DFT results

According to HSE06 hybrid DFT, orthorhombic CuCo2Ca2 in No. 71 (parallel spins) has a theoretical band gap of 0.00 eV.
At the AK13 level, tetragonal Bi2Ca2SrBaO in No. 107 (using the BaSrCa2Sb2O cell parameters) shows a theoretical band gap of 1.43 eV.
According to HSE06 hybrid DFT, tetragonal TiBaO3 in No. 99 (+2.4% uniaxial deformation along [110]) has a theoretical band gap of 3.08 eV. Measurements on TiBaO3 (P4mm) find a band gap of 3.3 eV (n-type).
At the optB88-vdW level, VMnIrRh in Pmmm (+1.5% biaxial strain in the (001) plane) (remark: doubtful) shows a theoretical band gap of 0.00 eV.
According to BEEF-vdW, Pb2CdSnTe4 in R-3m has a theoretical band gap of 0.37 eV.
At the rVV10 level, Sb4SeS2 in R-3m shows a theoretical band gap of 0.00 eV.
At the r2SCAN meta-GGA level, tetragonal Ba6SiGeO2 in No. 121 (under uniaxial strain of +3% in the [110] direction, other dimensions fixed) shows a theoretical band gap of 0.21 eV.
According to DD-r2SCANH, cubic TaNaF6 in No. 225 ((111)-plane biaxial strain: +3%, cell clamped out of plane) has a theoretical band gap of 13.24 eV.
At the HISS+SOC level, orthorhombic Cu2Pt3Ti in No. 65 shows a theoretical band gap of 0.00 eV.
At the rev-vdW-DF2 level, trigonal Sn2TaS3Se3 in No. 156 (using the TaPt2S3Se3 cell parameters) shows a theoretical band gap of 0.00 eV.
At the PBEsol+DMFT level, Cr13Sn3 in Pm-3m shows a theoretical band gap of 0.00 eV.
At the r2SCAN+SOC level, Hf10PdPt in C2/m shows a theoretical band gap of 0.00 eV.
According to evGW@r2SCAN, monoclinic SnAl2ZnN4 in No. 6 (ordered, space group Pm, 46% unlike pairs) has a theoretical band gap of 2.66 eV.
At the HSE06@PBE level, KSbF6 in Fm-3m (+1% uniaxial strain along [001]) shows a theoretical band gap of 7.82 eV.
According to LAK, rhombohedral VNb2Ta2C5 in No. 160 has a theoretical band gap of 0.00 eV.
At the GW (G₀W₀@HSE06) level, orthorhombic CSe2 in No. 33 shows a theoretical band gap of 4.37 eV.